Computed values

BaB2GeO6 (R-3), Al substituting for Ge, 1 in 7 | PBEsol | calculated widest gap near the Fermi level 4.013 eV | calculated gap between filled and empty levels 0.076 eV
Ni2AuCu (I-4m2), (100) surface, 5.5 Å film | LDA (remark: doubtful) | magnetic moment 0.2 μB/atom
cubic Pd7In (Fm-3m, No. 225), point defect Ga(In), 1 out of 4 | HSE06 | density of states within about 0.4 eV of the Fermi level 0.907 states/eV per atom
monoclinic Au6AgSn5 (Pm, No. 6), point defect V(Sn)⁰ (site 5 of 5), relative to the pure elements, supercell of 24 atoms | PET-OMat-S (machine-learned potential) | formation energy 1.2 eV